DFT results

## PuCdRb₂S₄ (P2/m, no. 10)
r²SCAN+rVV10 results
net magnetization: 0.22 T

## Ra2PtScO6 (Fm-3m)
r2SCAN results
net magnetization: 0.083 T
spin polarisation P(E_F): -99 %

## PaNi₂K₃O₆ (C2/m, no. 12)
r²SCAN+U results
net magnetization: 0.28 T

## AuNiO₂ (R-3m, no. 166)
r²SCAN+U results
net magnetization: 0.29 T
spin polarisation P(E_F): 33 %

## AlMn₆Si (P4/mmm, no. 123)
r2SCAN results
net magnetization: 0.021 T
spin polarisation P(E_F): -15 %

## PtPd₂Co (P4mm, no. 99)
r2SCAN results
net magnetization: 0.63 T
spin polarisation P(E_F): -60 %

## Ni5Cu2Al (Pbam)
r2SCAN results
net magnetization: 0.15 T
spin polarisation P(E_F): -25 %

## K₂UP₂O₈ (P-3, no. 147)
r²SCAN+U results
net magnetization: 0.11 T

## Pd₃Li₄KF₁₂ (Im-3, no. 204)
r2SCAN results
net magnetization: 0.053 T
spin polarisation P(E_F): -100 %

## FeV₃ (P4/mmm, no. 123)
r2SCAN results
net magnetization: 0.072 T
spin polarisation P(E_F): 23 %

## Hf2ZrTaFe8 (P3m1)
r2SCAN results
net magnetization: 1.03 T
spin polarisation P(E_F): 16 %

## NiHfAsO6 (P42nm)
r²SCAN+U results
net magnetization: 0.12 T

## Os₃Na₅O₁₂ (P31m, no. 157)
r2SCAN results
net magnetization: 0.047 T
spin polarisation P(E_F): -100 %

## Cs2AgPu3O12 (R-3m)
r2SCAN results
net magnetization: 0.036 T

## Ce₂OSe₂ (Ibam, no. 72)
r2SCAN results
net magnetization: 0.20 T
spin polarisation P(E_F): 82 %

## Sr5PtIn2 (Pbam)
r2SCAN results
net magnetization: 0.024 T
spin polarisation P(E_F): -9 %

## AgPt₃La₆ (P2₁/m, no. 11)
r2SCAN results
net magnetization: 0.013 T
spin polarisation P(E_F): 1 %

## FeAg₂Rb₃Cl₉ (P-3m1, no. 164)
r²SCAN+U+rVV10 results
net magnetization: 0.12 T
spin polarisation P(E_F): 99 %

## CaLa3Rh4O12 (Pm)
r2SCAN results
net magnetization: 0.047 T
spin polarisation P(E_F): -83 %

## TiYS₃ (Pnma, no. 62)
r2SCAN results
net magnetization: 0.12 T
spin polarisation P(E_F): 100 %

## Pu₂CaRb₃S₆ (C2/m, no. 12)
r²SCAN+rVV10 results
net magnetization: 0.31 T
spin polarisation P(E_F): 100 %

## Na3V(SO4)3 (P-1)
r²SCAN+U results
net magnetization: 0.099 T

## Au₃Y₇ (P6₃mc, no. 186)
r2SCAN results
net magnetization: 0.087 T
spin polarisation P(E_F): -1 %

## UCuKS₃ (Cmcm, no. 63)
r2SCAN results
net magnetization: 0.16 T

## CaRb₃As₂O₆ (P-3m1, no. 164)
r2SCAN results
net magnetization: 0.050 T
spin polarisation P(E_F): -100 %

## CuPd₈V₂ (C2/m, no. 12)
r2SCAN results
net magnetization: 0.26 T
spin polarisation P(E_F): 39 %

## K2CuPt2O6 (C2/m)
r²SCAN+U results
net magnetization: 0.076 T

## PdAgTl₂F₆ (I4/m, no. 87)
r2SCAN results
net magnetization: 0.072 T
spin polarisation P(E_F): 100 %

## FeMnTl₂Cl₆ (C2/m, no. 12)
r²SCAN+U+rVV10 results
net magnetization: 0.048 T

## C₁₀H₁₀CoN₁₂O₂ (P2₁/c, no. 14)
r²SCAN+rVV10 results
net magnetization: 0.10 T

## Np₃PaNa₄N₈ (R-3m, no. 166)
r2SCAN results
net magnetization: 0.29 T
spin polarisation P(E_F): 100 %

## TiMn2Al5 (I4/mmm)
r2SCAN results
net magnetization: 0.56 T
spin polarisation P(E_F): -48 %